Computed values

With rev-vdW-DF2, we obtain for Ru(CH3NC(CH2)NCH3)(Me-amd)(CO)2 adsorbed on Ru(10-11) (Me-amd: N,N'-dimethylacetamidinate) a nearest-neighbour distance from adsorbate Ru to surface Ru of 2.78 Å, a nearest surface Ru distance from adsorbate C of 2.00 Å, a nearest surface Ru distance from adsorbate N of 2.08 Å, a longest intra-adsorbate C-C bond length of 1.51 Å, a longest C-N bond length in the adsorbate of 1.48 Å and a longest Ru-N bond length in the adsorbate of 2.11 Å.